Compound  Symmetry  Case  Method  Remark  Result
a (100) superlattice of rutile TiO2 and HfO2  -  5 and 1 cation planes in turn, stress-free, space group P2  r2SCAN+rVV10  not checked against measurements; the rutile cell can't hold a distortion that may lower it  mean bond distance around Ti 1.960 Å; length of the shortest bond to any titanium atom 1.910 Å; ECN of Ti 5.9; maximum deviation of titanium from its ideal crystallographic position 0.12 Å; mean bond distance around Hf 2.055 Å; length of the shortest bond to any hafnium atom 2.039 Å
(100)-oriented Si0.5Ge0.5 in the 2×1 dimer reconstruction with one chemisorbed H at every dimer atom  -  C atom (in C5H9N2, which has no bond to the surface; bonded to H and 2 N) of reacted 1,3-dimethylimidazol-2-ylidene (turned into C5H9N2 (with H from the slab, with no bond to the surface)), at a coverage of 0.82/nm²  r2SCAN+rVV10  one random arrangement of the alloy; other products may be lower  internuclear distance of the carbon-hydrogen bond 1.08 Å; minimum C–N bond length 1.38 Å; max. C-N bond distance 1.39 Å; vertical offset Δz from the highest non-H atom of the pre-adsorption surface 2.6 Å
GaN  P6_3mc  ordered alloy with In substituting for 1 of 6 Ga atoms, hexagonal wurtzite, P31m-symmetric Ga5InN6 cell with no net charge, shear deformation in the (10-10)[-12-10] system, otherwise stress-free  HSE06 on r2SCAN geometries  on a coarse k-mesh that may miss the band edges  Eg at the highest stress reached in r2SCAN (highest filled to lowest empty state, 0 if the impurity supplies carriers) 1.92 eV
InGaZnO4 in the amorphous state  -  O atom (neighbours Ga at 1.83 Å (which has 4 O), Zn at 2.04 Å (4 O), Zn at 2.11 Å (4 O), In at 2.33 Å (6 O); 2.58 Å from the defect) at interstitial H (charge 0; as H on metal; nearest metals Zn at 1.7 Å, Zn at 2.7 Å, Zn at 2.8 Å, Ga at 2.9 Å and Zn at 3.0 Å)  HSE06 on r2SCAN geometries  a learned potential made the glass; this form is never the stable one in HSE06  integrated s spin density within the atom's PAW sphere 0.003 electrons; p-orbital spin population in the atom's PAW sphere 0.051 electrons
decomposition of surface-bound CH to surface-bound carbon and hydrogen atoms on aluminum/scandium-terminated Al3Sc(111)  -  -  RPBE//rev-vdW-DF2  not checked against measurements; an adsorbed atom has sunk below the surface  reaction energy with each species adsorbed separately -0.20 eV
protonation of adsorbed acac by HCOOH* to form Hacac* and HCOO* on Ru(10-11)  -  Hacac: acetylacetone (enol), acac: acetylacetonate  r2SCAN+rVV10//rev-vdW-DF2  not checked against measurements  reaction energy with each species adsorbed separately -0.06 eV
gas-phase dissociative ionization e⁻ + ZnCl(iPr-amd) → Zn(iPr-amd) + Cl⁺ + 2 e⁻  -  iPr-amd: N,N'-diisopropylacetamidinato  B2GP-PLYP-D3(BJ)//ωB97X-D3(BJ)  not checked against measurements  thermodynamic threshold (T = 0 K) 17.55 eV
reaction cyclo[CH2CH2CH2CH2CH]* → cyclo[CH2CH2CH2CHCH]* + H* on Al-terminated RuAl(100)  -  -  RPBE//rev-vdW-DF2  not checked against measurements  reaction energy with each species adsorbed separately 0.40 eV
reactant complex of the gas-phase silylation Ni(acac)2 + Si2H6 → Ni(SiH3)(acac) + SiH3OC(CH3)(CHC(CH3)(O))  -  triplet; acac: acetylacetonate  ωB97X-D3(BJ)  -  length of the Ni–O bond that is cleaved in the reaction 1.94 Å; Mayer bond order of the Ni–O bond broken in the reaction 1.00; length of the silicon–silicon bond that breaks during the reaction 2.32 Å; bond order (Mayer) of the cleaving Si–Si bond 0.93; Ni-Si internuclear distance for the bond formed in going from reactants to products 3.07 Å; Mayer bond index of the Ni-Si bond that the reaction creates 0.12
Ru_Mo defect in a free-standing 2H-MoS2 monolayer  -  -  HSE06  such values missed their lab check  transition level ε(0/+1) measured from the VBM 0.90 eV; transition level ε(0/+1) measured down from the CBM 1.32 eV; ε(+1/0) − E_vac -5.47 eV; transition level ε(-1/0) measured from the VBM 2.12 eV; transition level ε(-1/0) measured down from the CBM 0.10 eV; ε(0/-1) − E_vac -4.26 eV
the gas-phase dissociation TiCp(OMe)⁺ → Ti(OMe) + Cp⁺  -  -  ωB97M-V//ωB97X-D3(BJ)  not checked against measurements; a ground state's spin is unsure  energy of dissociation at 0 K 6.94 eV
an O vacancy in amorphous In-Ga-Zn oxide (In:Ga:Zn = 1:1:4)  -  156-atom sample no. 4, Fermi level at the conduction band minimum, against ½O2  r²SCAN  a learned potential made the glass; not checked against measurements  formation plus migration energy for long-range diffusion, from the lowest-energy site, charge state +2 3.64 eV
clean W(110) vs. SiOCH modelled as methylated a-SiO2 with 2.8 Si-CH3/nm² and 1.4 OH/nm²  -  initial uptake of bis(ethylcyclopentadienyl)ruthenium after the inhibitor 3-hexyne (100 Pa; a layer with a one-molecule gap in each cell wherever it stays), under 10 Pa of precursor  transition-state theory on r2SCAN+rVV10 (no better than guessing on published processes)  this method missed its lab check on sticking probabilities; first steps on ideal surfaces, not a film's selectivity; one patch of a glass that a learned potential made; the limits are for a further step that takes 1 s or no time; the slab may have a lower form; this approach missed its lab check on selectivity; uptake on SiOCH may be too high; uptake on W(110) may be too low  lower limit of the common logarithm of the W(110)-to-SiOCH uptake-rate ratio at 150 °C 14.0; upper limit of log10(R_W(110)/R_SiOCH) for uptake at 150 °C 17.9
skutterudite LaRu4P12  -  geometry optimized at the r²SCAN level  HSE06 + Boltzmann transport with a constant relaxation time  the same calculation in r2SCAN missed its lab check on Hall coefficients for a constant mean free path  ordinary low-field Hall coefficient RH at 295 K (negative for electrons) 0.745 ×10⁻¹⁰ m³/C
aqueous-phase HF2⁻ attack cleaving the Si–O linkage of a SiF3-OB(OH)2 cluster representing borosilicate glass  -  1 M etchant, 3 more waters treated explicitly, associative channel  ωB97M-V/C-PCM//B3LYP-D4  this method missed its lab check  G_rel of TS4 (Si-O scission, H transfer, T = 25 °C, isolated reactants as zero) -8.6 kJ/mol; G(product complex) − G(separated reactants) at 25 °C -58.9 kJ/mol
the Σ83 (735)[11-2] symmetric tilt grain boundary in rock-salt HfN  -  -  r²SCAN  -  largest interstitial void radius, measured to the nearest nucleus 2.55 Å